First-principles data

Within DFT (r2SCAN), an O vacancy in an W(110)-electrode stack of amorphous HfO<sub>2</sub> holding 6.2 more O per nm² (1.5 Å from the terminating plane of the electrode at interface 1, local bonding 1 Hf + 2 W, density per area 8.8×10¹³ cm⁻²) (remark: one site in one model; not checked against measurements) is found to have a formation energy with the electron reservoir at the electrode Fermi level and O<sub>2</sub> molecules as the atomic reservoir of 4.29 eV, an O scavenging energy with the electrode interior taking up this site's O interstitially (negative = energy gain) of 4.36 eV and an interface segregation energy of O from this site, nearer interface (negative if favourable) of 0.27 eV. Within DFT-PBEsol, N interstitial in a TaN(001)/amorphous SiO<sub>2</sub>/TaN(001) stack containing 4.0 additional O per nm² (distance to the outermost electrode plane 2.0 Å, interface 1, sheet density 8.0×10¹³ cm⁻²) (remark: one site in one model; includes a wider rearrangement of the stack; its own relaxation would lower it; not checked against measurements) is found to have a formation energy with the electron reservoir at the electrode Fermi level and N<sub>2</sub> molecules as the atomic reservoir of -0.25 eV. Within DFT-PBEsol, interstitial O in a TiN(001)/m-HfO<sub>2</sub>(010)/TiN(001) stack with an excess of 7.5 O per nm² (in the electrode, 2.4 Å from interface 1, 9.4×10¹³ cm⁻²) (remark: one site in one model; the defect moves or rebonds away from this site; includes a wider rearrangement of the stack; not checked against measurements) is found to have a formation energy with the electron reservoir at the electrode Fermi level and O<sub>2</sub> molecules as the atomic reservoir of -0.85 eV. Within hybrid DFT (HSE06), La_Zr in a stack of (010)-oriented m-ZrO<sub>2</sub> between (001)-oriented TiN electrodes with an O excess of 5.5 nm⁻² (in m-ZrO<sub>2</sub>, 8.5 Å from the outermost atomic plane of the electrode at interface 1, coordinated by 7 O, 9.2×10¹³ cm⁻²) (remark: one site in one model; a hybrid's energy for a metal is a doubtful reference; not checked against measurements) is found to have an E^f(E<sub>F</sub> = E<sub>F</sub>,electrode) with μ_La from dhcp La and μ_Zr from hcp Zr of 1.21 eV. Within hybrid DFT (HSE06), H interstitial in a TiN(001)/amorphous Ta<sub>2</sub>O<sub>5</sub>/TiN(001) stack containing 5.2 additional O per nm² (distance 10.4 Å to the electrode's outermost atomic plane, interface 2, in the a-Ta<sub>2</sub>O<sub>5</sub> layer, 8.6×10¹³ cm⁻²) (remark: one site in one model; includes a wider rearrangement of the stack; only one void was searched; not checked against measurements) is found to have a formation energy with the electron reservoir at the electrode Fermi level and H<sub>2</sub> molecules as the atomic reservoir of -0.12 eV. Within hybrid DFT (HSE06), La substituting for Si in a stack of amorphous SiO<sub>2</sub> sandwiched between Mo(110) electrodes, with 1.8 nm⁻² of excess O (amorphous SiO<sub>2</sub> region, 3.9 Å away from the last atomic plane of the electrode at interface 1, bonded to 4×O, 8.9×10¹³ cm⁻²) (remark: one site in one model; the defect moves or rebonds away from this site; includes a wider rearrangement of the stack; a hybrid's energy for a metal is a doubtful reference; not checked against measurements) is found to have a formation energy at the electrode's Fermi level (against double hcp La and Si) of -4.07 eV. interstitial N in a stack of orthorhombic Hf0.5Zr0.5O2 between TiN(111) electrodes with 5.6 more O per nm² (1.5 Å from the electrode's outer plane at interface 1, 6.3×10¹³ per cm²) was studied in hybrid DFT (HSE06) (remark: one site in one model; the defect moves or rebonds away from this site; run without spin; not checked against measurements), where its formation energy with the electron reservoir at the electrode Fermi level and N<sub>2</sub> molecules as the atomic reservoir equals -2.90 eV. Within DFT-PBEsol, H on O's site in a stack of amorphous Al2O3 between TiN(001) electrodes (1.9 Å from the electrode's outer plane at interface 1, at a site bonded to 3 Al + 1 Ti, 8.6×10¹³ per cm²) (remark: one site in one model; includes another atom's leaving its site; includes a wider rearrangement of the stack; not checked against measurements) is found to have a defect formation energy for electrons exchanged with the electrode Fermi level, with respect to H<sub>2</sub> and O<sub>2</sub> molecules of 5.49 eV.